{"formula": "CuTeSCl", "sg": "P2₁/c", "xc": "r2SCAN+rVV10, averaged at 300 K", "average hole effective mass [mₑ]": 2.99}
{"formula": "Zn₆Ge₃Se₅S₇", "sg": "Cm", "xc": "r2SCAN with independent particles and HSE06's gap, where absorption reaches 1 per μm", "photon energy at which the absorption coefficient reaches 1 μm⁻¹ [eV]": 3.17}
{"formula": "O1-NiO2", "sg": "P-3m1", "xc": "r2SCAN+rVV10", "formation energy from the elements [eV per atom]": -0.9}
{"formula": "Bi₂Sr₄O", "sg": "I4mm", "xc": "r2SCAN+rVV10", "εs": 21}
{"formula": "SnPdPo", "sg": "P2₁3", "xc": "DFT (PBEsol)", "formation energy from the elements [eV per atom]": -0.3}
{"formula": "PdNa₂F₆", "sg": "P321", "xc": "r2SCAN meta-GGA", "remark": "without LO-TO splitting", "maximum zone-center phonon frequency (no LO-TO splitting) [cm^-1]": 619}
{"formula": "ordered NaZnAs₀.₅P₀.₅", "sg": "P6̄m2", "xc": "HSE06 hybrid DFT", "computed band-gap energy [eV]": 1.6}
{"formula": "BiK₂CsF₆", "sg": "Pmmm", "xc": "r2SCAN with spin-orbit coupling", "VB-edge spin splitting Δv from r2SCAN [meV]": 0.000, "r2SCAN Rashba coefficient αR at the valence band maximum [eV Å]": 0.00, "r²SCAN spin-splitting energy ΔE at the CBM [meV]": 0.000, "Rashba parameter at the conduction band minimum (r2SCAN) [eV Å]": 0.00, "valley splitting at the valence band maximum (r2SCAN) [meV]": 0.000}
{"formula": "alpha-TeO₂", "sg": "P4₁2₁2", "xc": "r2SCAN meta-GGA", "εs": 21, "experiment": "static permittivity = 23.4 (single crystal, 298 K)"}
{"formula": "ScLiS₂", "sg": "Cmmm", "xc": "r2SCAN meta-GGA", "εs": 24}
{"formula": "ZnLuAsO", "sg": "P4/nmm", "case": "temperature: 300", "xc": "Boltzmann equation in PET-OMat (on a structure that the potential relaxed and DFT didn't)", "mean LTC at 300 K (phonon Boltzmann equation, machine-learned force field) [W/(m·K)]": 2.80, "κL along the highest-κL direction (BTE, MLIP, 300 K) [W/(m·K)]": 3.70, "lowest directional lattice thermal conductivity at 300 K from the Boltzmann transport equation with a machine-learning interatomic potential [W/(m·K)]": 1.10, "max/min LTC anisotropy at 300 K (MLIP-BTE)": 3.24, "MLIP-BTE average κ_lat at 300 K with no isotope scattering [W/(m·K)]": 2.80, "mean relative phonon linewidth at 300 K (BTE, machine-learning potential) [%]": 4.3}
{"formula": "SnCa₃NaSb", "sg": "Pmn2₁", "xc": "r2SCAN meta-GGA", "formation energy from the elements [eV per atom]": -0.9}
{"formula": "SnF₃", "sg": "R3̄", "xc": "r2SCAN with independent particles and HSE06's gap, at 589 nm", "birefringence Δn at 589 nm for a photon energy below the direct gap": 0.020, "index of refraction at λ = 589 nm (if hν is below the direct bandgap)": 1.65}
{"formula": "IrSrPH", "sg": "P6̄m2", "xc": "r2SCAN+rVV10", "atomic volume [Å³ per atom]": 16}
{"formula": "Cd₃PdLi₄", "sg": "I4/mmm", "xc": "r2SCAN meta-GGA", "magnetization M [μB per atom]": 0.0}
{"formula": "Li₅Ge₂", "sg": "R3̄m", "xc": "anisotropic Eliashberg theory in PBEsol", "critical temperature within the anisotropic Migdal–Eliashberg formalism [K]": 0.0}
{"formula": "ZrNa₆O₅", "sg": "I4mm", "xc": "r2SCAN meta-GGA", "maximum thickness-mode coupling k_t² for longitudinal bulk acoustic waves [%]": 4.4, "maximum longitudinal piezoelectric coefficient d33 [pC/N]": 6.6, "maximum longitudinal piezoelectric constant e33 [C/m2]": 0.56, "highest e31,f of a substrate-clamped film [C/m2]": 0.16, "g33,max [mV m/N]": 91.2, "highest thin-film figure of merit for energy harvesting (e31,f²/ε) [GPa]": 0.4}
{"formula": "NiAs-type MnSe", "sg": "P6₃/mmc", "xc": "HSE06 hybrid DFT", "formation energy from the elements [eV per atom]": -1.0, "experiment": "MnSe (Fm-3m): formation enthalpy = -172 kJ/mol"}
{"formula": "LiMn2P2", "sg": "P-4m2", "xc": "r2SCAN meta-GGA", "atomic volume [Å³ per atom]": 18}
{"formula": "CaKI₂Br", "sg": "Cmcm", "xc": "a fit to the RPA's screening (on r2SCAN's bands)", "screening parameter [Å⁻¹]": 1.19}
{"formula": "Ni₂YCaO₄", "sg": "P4/mmm", "xc": "r2SCAN meta-GGA", "computed band-gap energy [eV]": 0.0}
{"formula": "TlGeCl₃", "sg": "R3̄", "xc": "DFT (PBE)", "formation energy from the elements [eV per atom]": -1.0}
{"formula": "CdAu₅", "sg": "C2/m", "xc": "r2SCAN meta-GGA", "magnetization M [μB per atom]": 0.0}
{"formula": "Y₂P₄O₁₃", "sg": "C222₁", "xc": "HSE06 hybrid DFT", "computed band-gap energy [eV]": 7.6}
{"formula": "PdNa₂H₂", "sg": "I4/mmm", "xc": "HSE06 with spin-orbit coupling", "bandgap calculated using HSE06 with SOC [eV]": 0.00, "signed inversion gap at the HSE06 level (positive if normal, negative if inverted) [eV]": 1.12, "topological energy gap from the HSE06 hybrid functional [eV]": 0.00}
{"formula": "β-Zn₂SeO₃Cl₂", "xc": "r2SCAN meta-GGA", "electronic dielectric constant": 3.08}
{"formula": "ZnBe₂As₂", "sg": "P3̄m1", "xc": "r2SCAN meta-GGA", "formation energy from the elements [eV per atom]": -0.1}
{"formula": "GaPtNi₄As", "sg": "P4/mmm", "xc": "anisotropic Eliashberg theory in PBEsol", "critical temperature within the anisotropic Migdal–Eliashberg formalism [K]": 0.0}
{"formula": "Sn₂Ba₆C", "sg": "Fm3̄m", "xc": "r2SCAN meta-GGA", "density [g cm⁻³]": 5.13, "cohesive energy (E_coh) [eV per atom]": 3.31}
{"formula": "CrMoP₂", "sg": "Imm2", "xc": "r2SCAN meta-GGA", "formation energy from the elements [eV per atom]": -0.5}
{"formula": "YMgSnH", "sg": "P-6m2", "xc": "r2SCAN meta-GGA", "me* [mₑ]": 0.30}
{"formula": "SnCaSiS₄", "sg": "Pnma", "xc": "r2SCAN+rVV10", "computed Kane parameter Ep for the transition across the lowest direct bandgap [eV]": 0.06}